DFT results

crystal  space group  system  method  remark  result
Hf  P6$_3$/mmc  Ni$_\text{i}$ diffusion  RPBE on r²SCAN geometries  not checked against measurements; a lower path may be missing  highest saddle-point energy along the Ni diffusion path relative to bulk Ni 1.53 eV
ZrB$_2$  P6/mmm  Ga$_\text{i}$ diffusion  r2SCAN meta-GGA  not checked against measurements; may not be converged with the cell's size; a lower path may be missing  highest saddle-point energy along the Ga diffusion path relative to bulk Ga 12.58 eV